Computed values

Formula & Space group & Case & Theory & Separation of the neighboring germanium atoms pulled apart most under tensile loading to 15% strain [angstrom] & Separation of the neighboring germanium atoms pulled apart most under tensile loading to 18% strain [angstrom] & Separation of the neighboring germanium atoms pulled apart most under tensile loading to 19.5% strain [angstrom] & Separation of the neighboring germanium atoms pulled apart most under tensile loading to 21% strain [angstrom] \\
\hline
cubic germanium (Ge) & Fd-3m & under uniaxial strain perpendicular to (111), in-plane lattice parameters fixed & r2SCAN meta-GGA & 2.790 & 2.885 & 2.934 & 3.017 \\